Simulation summary

monoclinic Zn$_{2}$ScPd$_{2}$ in No. 12 by WC → density of states within about 0.2 eV of the Fermi level 0.409 states/eV per atom